## Ni4AuCuSn2 (R-3m), -3.6% biaxial strain in the (10-10) plane
r²SCAN results
electronic density of states near the Fermi level (within about 0.2 eV): 0.583 states/eV per atom

## TiW (#221), +1.2% uniaxial strain along [111]
PBE results
electronic density of states near the Fermi level (within about 0.2 eV): 1.693 states/eV per atom
⟨vF⟩: 4.397 10⁵ m/s
E_strain: 1.099 meV per atom
σ (uniaxial, tension positive): 1.845 GPa

## FeCo2 (#187), at 8 GPa
PBEsol results
remark: doubtful
electronic density of states near the Fermi level (within about 0.2 eV): 1.307 states/eV per atom
spin polarisation near the Fermi level: -6.88 %

## NiCuAl2 (#123), +3% biaxial strain in the (001) plane
MS2 results
electronic density of states near the Fermi level (within about 0.2 eV): 0.261 states/eV per atom
⟨vF⟩: 8.851 10⁵ m/s

## Hf3Zr4Si (#25)
PBE results
electronic density of states near the Fermi level (within about 0.2 eV): 1.037 states/eV per atom

## Ta2Nb2MoC5 (#166), +3% biaxial strain in the (0001) plane
r²SCAN results
electronic density of states near the Fermi level (within about 0.2 eV): 0.432 states/eV per atom

## GeInSbSe4 (#119), on the lattice of GeBiSbSe4
LDA results
remark: doubtful
electronic density of states near the Fermi level (within about 0.2 eV): 0.189 states/eV per atom

## RhNiAl2 (#123), +2.4% uniaxial strain along [001], other dimensions held
r²SCAN results
electronic density of states near the Fermi level (within about 0.2 eV): 0.416 states/eV per atom
⟨vF⟩: 4.775 10⁵ m/s

## FeNi2O3 (#164), -0.8% biaxial strain in the (10-10) plane
vdW-DF-C09 results
remark: not the ground state
electronic density of states near the Fermi level (within about 0.2 eV): 1.040 states/eV per atom
spin polarisation near the Fermi level: -37.09 %
largest on-site spin moment: 3.520 μ_B
E_strain: 0.715 meV per atom
average in-plane stress (tensile positive): -1.457 GPa

## ordered TaAs0.5P0.5 (#44)
PBE results
electronic density of states near the Fermi level (within about 0.2 eV): 0.141 states/eV per atom

## ZrS2, sheet, on the lattice of TaS2
PW91+SOC results
electronic density of states near the Fermi level (within about 0.2 eV): 0.186 states/eV per atom

## RuSi2 (#225), on the lattice of CoSi2
WC results
electronic density of states near the Fermi level (within about 0.2 eV): 0.586 states/eV per atom
⟨vF⟩: 6.619 10⁵ m/s